formula	theory	remark	ETS − EIS, with the reactants adsorbed separately as the initial state [eV]
the reaction MoCp(CO)2(NO)* + O* → Mo(CO)2(NO)* + cyclo[CH(O)CHCHCHCH]* on Mo(111)	r2SCAN+rVV10//rev-vdW-DF2	the same calculation in rev-vdW-DF2 missed its lab check; only an estimate, as no saddle converged	2.36
CHCHCHCO* + O* → CCHCHCO* + OH* step on the (0001) surface of Ru	r2SCAN+rVV10//rev-vdW-DF2	the same calculation in rev-vdW-DF2 missed its lab check	1.60
Rh(CH₂CHCH₂)₂* + H* → Rh(CH₂CHCH₂)* + CH₃CHCH₂* step on the (211) surface of Rh	r2SCAN+rVV10//rev-vdW-DF2	the same calculation in rev-vdW-DF2 missed its lab check; the saddle is only one stage's, and another may be higher; DFT didn't follow the whole path; an earlier saddle may be higher; the slab's lower magnetic state isn't used	0.84
Ir(CH₂CHCH₂)₃* + O* → Ir(CH₂CHCH₂)₂(CH₂CCH₂)* + OH* step on the (211) surface of Ir	rev-vdW-DF2	this method missed its lab check; a much lower path may exist	2.53